Calculated properties

Task: estimate the r2SCAN molecular dynamics result for the recoil ejection of F from the surface of initially bare Si(100), with buckled dimers (p(2×2)), then modified (added HF: 3.4 per nm²) (kick along the outward normal to the F atom, which has 1 F-Si bond to the surface and is outermost, 1.18 nm² cell at 0 K) (remark: this method missed its lab check on differences between elements' cohesive energies).
Answer: recoil energy threshold 6.70 eV and recoil-threshold to frozen-atom-removal energy ratio 1.16

Q: What does r2SCAN molecular dynamics give for the recoil ejection of NH from the surface of β-Si3N4(0001) with 6.0 F and 6.0 NH per nm² (whole NH group kicked along the outward surface normal, 2 N–Si bonds to the surface, group's N atom 1.32 Å below the topmost atom, 1.50 nm² cell, 0 K) (remark: not checked against measurements; the threshold for a recoil of one of its atoms alone could be quite different)?
A: The recoil energy threshold is 11.8 eV and the recoil-threshold to frozen-atom-removal energy ratio is 1.55.